Compound & Space group & Method & Mean distance from the Ge site to its 5 nearest neighbours [Å] \\
\hline
MgRuGe$_{2}$O$_{6}$ & C2/m, #12 & DFT (PBEsol) & 1.926 \\